Computed values

r2SCAN on HSE06 geometries predicts that C on Si's site next to interstitial Co in diamond cubic Si (Fd-3m) (charge 0, spin 1/2, about C2v symmetry, nucleus: Si with 4 Si at 2.35 to 2.40 Å and 1 Co at 2.50 Å, 2.5 Å from the atom with the most spin) (remark: the isotropic part lacks core polarization) has a ²⁹Si isotropic hyperfine coupling constant of -1.68 MHz and a ²⁹Si dipolar hyperfine coupling T (A∥ = a_iso + 2T) of 1.33 MHz.